Calculated properties

MACE-MPA-0 (machine-learned potential) gives Ca3 Ni1 O4 [R3̄c, No. 167] an average volume per atom of 13.4 Å3/atom.